stannite Cu₂ZnSiTe₄ (I4̄2m, tetragonal) by r2SCAN with spin-orbit coupling => Eg (r2SCAN+SOC) 0.41 eV [experiment: band gap = 1.47 eV (tetragonal)]
gold aluminum selenide AuAlSe₂ (Ibam, orthorhombic) by r2SCAN+D4 => highest hole effective mass in any crystal direction 0.86 m₀, density of states effective mass of holes mdh 0.42 m₀, energy separation to the next band at the valence band maximum 1.88 eV, smallest energy separation to the next band among states near the valence band maximum 1.76 eV
CaMgTi2O6 (R3) by DFT-r2SCAN => magnetic moment 0.00 Bohr magnetons per atom
Zn₂PoO₃Br₂ (Pccn, orthorhombic) by r2SCAN+rVV10 (remark: without LO-TO splitting) => highest-frequency Γ mode without LO–TO splitting 720 cm^-1